Simulation summary

compound	space group	system	method	remark	result
Sr$_3$Ca$_2$Al$_5$Sn	P$\bar{6}$m2, no. 187	-	MS1	doubtful: it includes the strain energy of another functional's geometry	formation energy from the elements -0.36 eV/atom
Mg$_2$Pt$_4$Pd$_2$B	I4/mmm, no. 139	(101) surface plane, 18.6 Å thick layer	r2SCAN+rVV10	-	DOS within ~0.2 eV of E$_F$ 0.456 states/eV per atom
Ag6SiGeTe8	Pm	-	PET-OMAD-S (machine-learned potential)	-	formation energy from the elements 0.01 eV/atom
ordered Mg$_{0.75}$Zn$_{0.25}$O	Cm, no. 8	-	HISS	-	calculated E$_{gap}$ 5.28 eV
Au$_5$Cu$_4$Al	P4/mmm, no. 123	-	r2SCAN meta-GGA	-	a 3.214 angstrom; unit-cell parameter c 14.32 angstrom
Hf$_6$Zr$_2$Mn	P$\bar{6}$2m, no. 189	point defect $\mathrm{Ti_{Zr}}$, site fraction 1/6	GGA-PBEsol	-	substitution energy E$_{sub}$ -0.11 eV
CaYRh$_4$Sn$_2$	P$\bar{6}$m2, no. 187	(11$\bar{2}$0) surface plane, 6.7 Å thick layer	HSE12	-	work function φ 3.75 eV
Zr3NbPd2	-	(110) film, about 10 Å thick ({110} on the underlying cubic axes), with Pt for the outermost Pd	HSE06 hybrid DFT	-	DOS within ~0.2 eV of E$_F$ 0.798 states/eV per atom
MgGeAs2	I-42d	V substituting for Ge, 1 in 8	DD-r2SCANH	-	calculated largest eigenvalue gap in the neighborhood of the Fermi level 0.827 eV; calculated HOMO-LUMO gap 0.827 eV; M$_{tot}$ per cell 1 μB; largest on-site spin moment 1.214 μB
SnGe2Te6	C2/c	(110) surface, 8.7 Å film	DFT-LDA	-	work function φ 5.36 eV
Pb3Sn2Se2Te3	C2/m	(100) surface, 12.8 Å film	r2SCAN meta-GGA	-	CBM depth below vacuum 3.93 eV
Hf$_3$S$_5$Te	P31m, no. 157	neutral point defect $\mathrm{V_{S}}$ (site 1 of 2), 27-site supercell, all Δμ = 0 relative to the elemental phases	rVV10	-	formation energy E$_f$ 4.01 eV
HfCoPtIn	R3m, no. 160	-	optPBE-vdW	-	DOS within ~0.4 eV of E$_F$ 0.518 states/eV per atom; largest on-site spin moment 1.196 μB
Zr3GeO8	I-42m	Mn substituting for Ge, 1 in 4	DD-r2SCANH	-	calculated largest eigenvalue gap in the neighborhood of the Fermi level 3.645 eV; calculated HOMO-LUMO gap 3.645 eV; M$_{tot}$ per cell 3 μB; largest on-site spin moment 2.700 μB
Ti$_9$GeTe$_{17}$	R3m, no. 160	-	HSE06 hybrid DFT	-	DOS within ~0.4 eV of E$_F$ 0.282 states/eV per atom
Rh$_4$CoNi$_5$	C2/m, no. 12	(100) surface plane, 19.1 Å thick layer	GGA-PBEsol	-	work function φ 4.78 eV
Co$_3$Al	Fm$\bar{3}$m, no. 225	(110) surface plane, 5.9 Å thick layer	HISS	-	calculated E$_{gap}$ 0.00 eV
IrPtCo$_6$Ni$_2$	Pm, no. 6	-	r2SCAN meta-GGA	-	polycrystalline Poisson's ratio ν (Hill average) 0.294; polycrystalline longitudinal sound velocity 5.583 km s⁻¹; aggregate shear-wave velocity V$_S$ 3.016 km s⁻¹; θ$_D$ from elastic constants 439.8 K
MgAu$_5$Al	P4/mmm, no. 123	point defect $\mathrm{Cu_{Au}}$ (12-fold site), site fraction 1/20	r2SCAN meta-GGA	-	substitution energy E$_{sub}$ 0.38 eV
WTiO$_4$	I4$_1$md, no. 109	(110) surface plane, 7.1 Å thick layer	HSE12	doubtful	CBM depth below vacuum 4.31 eV
Ru6Al5P	Immm	(001) surface, 12.5 Å film	r2SCAN meta-GGA	-	⟨d$_{NN}$⟩ 2.503 angstrom; separation of the film's two opposite outermost atomic planes 10.74 angstrom; shortest nearest-neighbor distance 2.414 angstrom
Mg4HgSeTe4	Imm2	-	LAK	doubtful: it includes the strain energy of another functional's geometry	formation energy from the elements -0.82 eV/atom
LaY$_3$Pd$_{12}$	P4/mmm, no. 123	neutral point defect $\mathrm{La_{Y}}$ (site 1 of 2), cell size N$_{atoms}$ = 32	mBEEF	-	DOS within ~0.4 eV of E$_F$ 0.483 states/eV per atom
MgV$_2$O$_4$	I4$_1$/amd, no. 141	point defect $\mathrm{Zn_{V}}$, site fraction 1/8	r2SCAN+D3(BJ)-ATM	doubtful: the reference from which the result counts may be unsound	substitution energy E$_{sub}$ 2.20 eV
Ga8P2As3Sb3	Pm	-	HSE06 hybrid DFT	-	calculated largest eigenvalue gap in the neighborhood of the Fermi level 0.358 eV; calculated HOMO-LUMO gap 0.358 eV
Be$_{12}$W	I4/mmm, no. 139	neutral point defect $\mathrm{V_{Be}}$ (10-fold site), cell size N$_{atoms}$ = 52	HSE06 hybrid DFT	-	DOS within ~0.4 eV of E$_F$ 0.112 states/eV per atom
Zr$_3$Ta$_3$Al$_2$C$_4$	P3m1, no. 156	point defect $\mathrm{Ge_{Al}}$ (next to 6 Al, 3 Ta and 3 Zr), site fraction 1/6	r2SCAN+SOC	-	DOS within ~0.4 eV of E$_F$ 0.293 states/eV per atom
Ta$_8$Sn	I4/mmm, no. 139	(100) surface plane, 14.7 Å thick layer	r2SCAN meta-GGA	-	E$_{surf}$ 3.10 J m-2
MgZn$_6$O$_7$	R3m, no. 160	neutral point defect $\mathrm{H_{i}}$, cell size N$_{atoms}$ = 42	HSE06 hybrid DFT	-	calculated HOMO-LUMO gap 0.000 eV
hexagonal Gd$_2$O$_2$S	P$\bar{3}$m1, no. 164	(11$\bar{2}$0) surface plane, 3.8 Å thick layer	r2SCAN meta-GGA	-	E$_{surf}$ 1.12 J m-2
TiNbGe	I4/mmm, no. 139	(001) surface plane, 14.2 Å thick layer	vdW-DF2	-	calculated E$_{gap}$ 0.00 eV
ordered Rb$_{0.5}$K$_{0.5}$AgTe	P$\bar{3}$m1, no. 164	-	WC	-	effective mass of electrons 0.07 mₑ